Calculated properties

Compound, Symmetry, System, Functional, Remark, EA [eV], experiment
stishovite (silicon(IV) oxide), #136, "(1 1 0)-oriented surface, 6.0 Å thick film", RPBE, -, 4.00, SiO2 (amorphous): electron affinity 0.9 eV (298 K)
Hf2ZrS4Te2, -, nanosheet, PBE+rVV10L, -, 5.04, -
β-trisilicon tetranitride, -, "(0001)-oriented surface, 7.3 Å thick film", PBE0@PBE, -, 3.04, Si3N4 (amorphous): electron affinity 2.1 eV
magnesium silicon nitride, #160, "(11-20)-oriented surface, 9.3 Å thick film", HSE06@PBE, -, 2.84, -
Bi4S3Te3, #12, "nanosheet, 1 monolayer", PBE+D3(BJ), -, 4.97, -
Al2B2N3P, Cm, "(010) surface, 6.7 Å film", PBE+D3, -, 3.24, -
FeAsS, P21/c, "(010) surface, 5.6 Å film", PBE, doubtful, 4.66, -
WSSe, #164, "nanosheet, 1 monolayer", PBE+D3(BJ), doubtful, 3.24, -
CdSnTe3 (cadmium tin telluride), #160, "(11-20)-oriented surface, 8.8 Å thick film", PBEsol, -, 4.03, -
YBiSSe2, R3m, "sheet, 2 layers", LDA, doubtful, 4.23, -
intermetallic ZrPdSn, #216, "(1 1 0)-oriented surface, 4.5 Å thick film", vdW-DF-cx, -, 4.01, -
pyrite-type osmium(IV) sulfide, -, "(0 0 1)-oriented surface, 8.4 Å thick film", PBEsol, -, 4.38, -
ZrSSe, Imma, "(110) surface, 10.7 Å film", PBEsol, -, 5.24, -
cadmium monoxide, #216, "(1 1 0)-oriented surface, 9.0 Å thick film", PBE, -, 5.12, -
copper monoiodide, #156, "nanosheet, 1 monolayer", LDA, -, 3.03, CuI (F-43m): electron affinity 3 eV
InAlN2 (indium aluminum nitride), #156, "(11-20)-oriented surface, 9.9 Å thick film", PBEsol, -, 4.33, -
3R-tungsten(IV) sulfide, #160, "nanosheet, 1 monolayer", LDA, -, 4.01, -
Pb4SnS4Se, #107, "(1 0 0)-oriented surface, 8.5 Å thick film", r²SCAN+rVV10, -, 3.39, -
r-boron nitride, -, "nanosheet, 2L", r²SCAN, doubtful, 0.94, "BN (cubic, F-43m): electron affinity -0.3 eV"
HfZrO4, Pmmn, "(100) surface, 3.6 Å film", rev-vdW-DF2, -, 2.81, -
cubic boron monophosphide, -, "(1 1 0)-oriented surface, 11.2 Å thick film", r²SCAN, -, 5.27, -
layered hexagonal AlN, P63/mmc, "(10-10) surface, 5.7 Å film", HSE06@PBE, -, 2.94, AlN (P63mc): electron affinity 1.9 eV
CuPt-ordered GaAlAs2, -, "(11-20)-oriented surface, 6.0 Å thick film", PBEsol, -, 5.01, -
CdI2-type stannic selenide, -, "nanosheet, 4L", LDA, -, 5.46, SnSe2 (P-3m1): electron affinity 5.18 eV (n-type)
LiH, Fm-3m, "(110) surface, 8.5 Å film", HSE06, -, 0.83, -
boron antimonide, -, nanosheet, PBE, -, 4.17, -
CsGaS2-mC16, -, "(0 0 1)-oriented surface, 8.3 Å thick film", PBE, -, 2.66, -
chalcopyrite lithium selenoindate, -, "(1 1 0)-oriented surface, 8.4 Å thick film", revTPSS, -, 3.99, -
Li4SrN2 (lithium strontium nitride), #141, "(1 1 0)-oriented surface, 5.4 Å thick film", vdW-DF-cx, -, 2.34, -
SiGe3, #160, "(11-20)-oriented surface, H-capped slab of thickness 4.0 Å", PBE, -, 3.01, -
Mg2PBr, #160, "(11-20)-oriented surface, 16.9 Å thick film", PBE0@PBE, -, 3.66, -
rutile TiO2, P42/mnm, "(110) surface, 6.5 Å film", PBEsol, -, 5.12, "TiO2 (rutile, P42/mnm): electron affinity 4 eV (single crystal, vacuum-reduced n-type, derived using Au work function 4.9 eV, Au Schottky barrier height)"